DFT results

Calculations on the reaction [CH3O3S]* + Ru(tmm)(CO)3 → [CH3O3S]Ru(tmm)(CO)2* + CO (Ru(tmm)(CO)3 = tricarbonyl(trimethylenemethane)ruthenium) at a full inhibitor layer of methanesulfonic acid (bound by MeSO3H → CH3SO3* + ½ H2; 5.6 per nm²), less one molecule per cell, on clean TiN(100) (slab cell with a surface area of 1.78 nm²) with rev-vdW-DF2//r2SCAN+rVV10 (remark: not checked against measurements; from a constrained structure, not a true saddle; its electronic state is in doubt) yield a transition-state energy (relative to the separated reactants) of 1.39 eV and an activation barrier (from the adsorbed state) of 2.06 eV.
Calculations on the reaction Mo(cht)(CO)2* + H2 → Mo(cht)(CO)(H2)* + CO (with further changes of bonds) on product state of Mo(cht)(CO)₃ → Mo(cht)(CO)₂* + CO on amorphous HfO₂ with 6.7 OH per nm² (at a gas pressure of 10 Pa, in a 1.19 nm² simulation cell) with transition-state theory on r2SCAN+rVV10 (remark: not checked against measurements; a higher saddle may lie on the way; a lower path may exist; one patch of a glass that a learned potential made; other bonds change too; the precursor's own reaction is doubtful; the reference surface relaxed to a lower form; the surface rearranged as it relaxed; with estimated vibrations) yield a log10 of the net rate per site in s⁻¹, ignoring competing reactions (150 °C) of -28.3, a log10 of the net rate per site in s⁻¹, ignoring competing reactions (250 °C) of -22.3, a log10 of the net rate per site in s⁻¹, ignoring competing reactions (350 °C) of -18.2 and a log10 of the net rate per site in s⁻¹, ignoring competing reactions (450 °C) of -15.3.
With r2SCAN+rVV10, we obtain for HfCl4 adsorbed on a full inhibitor layer of isopropanol (bound by iPrOH → C3H7O* + ½ H2; 3.4 per nm²), less one molecule per cell, on clean (111) surface of copper (slab cell with a surface area of 1.48 nm²) a shortest distance from the molecule's Cl to the surface's Cu of 2.41 Å, a shortest distance from the molecule's Hf to the surface's Cu of 2.75 Å, a height of the precursor's Hf above the undisturbed layer's top heavy atom of -0.8 Å and a net Bader charge of the adsorbed molecule of -0.27 e.
Calculations on the reaction Hf(NMe2)4 → C8H23HfN4* + H* (by C-H scission; Hf(NMe2)4 = tetrakis(dimethylamido)hafnium) at a full inhibitor layer of (tert-butyl)(dimethylamino)dimethylsilane (bound by SiMe2(tBu)(NMe2) → SiC8H20N* + ½ H2; 2.0 per nm²) on bare W(110) (1.48 nm² cell, gas at 10 Pa) with transition-state theory on optB88-vdW//r2SCAN+rVV10 (remark: not checked against measurements; a product has no bond to the surface, and might desorb; the inhibitors move aside, over an unknown barrier; with estimated vibrations) yield a log10 of the reverse rate constant in s⁻¹ (250 °C) of 8.0.
Calculations on the reaction Co(CO)3(NO) → Co(CO)2(NO)* + CO on a-SiO₂ slab with 4.1 surface OH per nm² (at a gas pressure of 10 Pa, in a 1.45 nm² simulation cell) with transition-state theory on ωB97M-V//r2SCAN+rVV10 (remark: r2SCAN+rVV10 missed its lab check on sticking probabilities; its electronic state is in doubt; one patch of a glass that a learned potential made; the slab has a lower form) yield a Arrhenius activation energy of the reaction from the adsorbed state (250 °C) of 1.07 eV, a log10 of the rate constant of the reaction from the adsorbed state in s⁻¹ (250 °C) of 4.1, a log10 of the reverse rate constant in s⁻¹ (250 °C) of 11.1 and a log10 of the reaction probability per collision (250 °C) of -7.9.
With r2SCAN+rVV10, we obtain for the reaction Hf(NMe2)4 → C8H23HfN4* + H* (by C-H scission; Hf(NMe2)4 = tetrakis(dimethylamido)hafnium) at a full inhibitor layer of butyl(dimethylamino)dimethylsilane (bound by SiMe2(nBu)(NMe2) → SiC8H20N* + ½ H2; 1.9 per nm²), less one molecule per cell, on clean (0001) surface of ruthenium (slab cell with a surface area of 1.57 nm²) (remark: an unconfirmed saddle; the inhibitors move aside, over an unknown barrier) a Bader charge of the reacting Ru atom at the transition state of 0.04 e, a Bader charge of the reacting C atom at the transition state of 0.22 e and a Bader charge of the reacting H atom at the transition state of -0.04 e.